Simulation summary

formula	functional	result
Σ = 7 (123) boundary in copper	r2SCAN (CP2K, on a learned potential's structure)	specific resistance AR 0.157 fΩ m²
S for Si in plane 3 (site 1, with 3 Ge and 1 Si as neighbours) at a contact of amorphous Ti0.33(Si,Ge)0.67 on Si0.5Ge0.5, sample 4	r2SCAN	V$_{doped}$ − V$_{undoped}$ 3.09 Å3; energy remaining after the dopant is removed 0.0028 eV; abs(ΔV) remaining after removal of the dopant 0.12 Å3